DFT results

| formula | symmetry | system | functional | remark | result |
|---|---|---|---|---|---|
| Sc2Ti2Sn2N | I4/mmm | - | r²SCAN | - | volume 18 Å³ per atom |
| InGaSe2 | P3m1 | neutral Ga vacancy (site 2 of 2), 32-atom cell, from the pure elements | r2SCAN+D3(BJ) | - | E_f 2.5 eV |
| MnRh2Ga | Fm-3m | (110) surface, film thickness 6.3 Å | r²SCAN | - | work function φ 4.5 eV |
| MoSeTe | - | bismuth at the tellurium position in a sheet, on 1 of 12 sublattice sites | HSE06 | - | IP 5.3 eV |
| Hf3TiIr12 | P4/mmm | - | r²SCAN | - | unit-cell edge length a 3.922 Å; unit-cell parameter c 15.67 Å |
| Sn4PtSe10 | P-3m1 | - | HSE06 | - | calculated widest DOS gap near the Fermi level EF 0.483 eV; calculated energy gap between occupied and unoccupied states 0.483 eV |
| Ba2ZnSe3 | Pnma | neutral Se interstitial, 48-atom cell, from the pure elements | r²SCAN | - | E_f 1.5 eV |
| InGaAl2N4 | I-42m | magnesium at the aluminum position, on 1 of 8 sublattice sites | HSE06 | - | ΔE_sub 3.7 eV |
| Y3Ge2 | P4/mbm | (101) surface, film thickness 3.7 Å | r2SCAN+SOC | - | work function φ 3.0 eV |
| SnSi8C | P1 | - | HSE06 | - | calculated energy gap between occupied and unoccupied states 0.079 eV |
| HfTaNb2C4 | R3m | (11-20) surface, film thickness 6.3 Å | GGA-PBEsol | - | surface energy γ 3.6 J/m2 |
| Zr4AlC3 | P63/mmc | - | r²SCAN | - | near-Fermi-level density of states (DOS, window half-width ≈ 0.4 eV) 0.235 states/eV per atom |
| Mn2FeCo | I4/mmm | (100) surface, film thickness 5.2 Å | GGA-PBEsol | doubtful | near-Fermi-level density of states (DOS, window half-width ≈ 0.2 eV) 1.183 states/eV per atom; electron spin polarization in an energy window around EF -23.12 %; largest local spin magnetic moment μ_spin 2.721 μ_B |
| BeZnTe2 | P-4m2 | neutral vacant tellurium site, periodic cell with 32 atoms | HSE06 | - | calculated widest DOS gap near the Fermi level EF 2.535 eV; calculated energy gap between occupied and unoccupied states 2.535 eV |
| LaFeSn3 | I4mm | nickel at the iron position, on 1 of 5 sublattice sites | LDA | - | near-Fermi-level density of states (DOS, window half-width ≈ 0.4 eV) 0.571 states/eV per atom |
| NbWS2Se2 | Cm | neutral copper interstitial, pure-element reservoirs, 24-atom supercell | HSE06+D3(BJ) | doubtful: it includes the strain energy of another functional's geometry | E_f -0.7 eV |